DFT results

the aqueous species Ir(NO3)(H2O)5²⁺ (octahedral, singlet, ligand bound by 1 O; ligand, in any protonation state: nitrate) was studied in B3LYP-D4/C-PCM with 12 explicit outer waters, where its mean bond length from Ir to the ligand's O equals 2.046 Å, its mean bond length from Ir to water equals 2.063 Å, its number of hydrogen bonds donated to the outer waters equals 9 and its number of hydrogen bonds accepted from the outer waters equals 3.